r2SCAN+rVV10 gives calcium-doped ZrO2 in the polar Pca2_1 phase, Ca on 3.12% of cation sites with compensating V_O on 1.56% of O sites ((001) film, -1% biaxial strain, one Zr31CaO63 SQS) a Bader charge of Ca (average) of 1.58 e, a Bader charge of Zr (average) of 2.68 e and a Bader charge of O (average) of -1.35 e.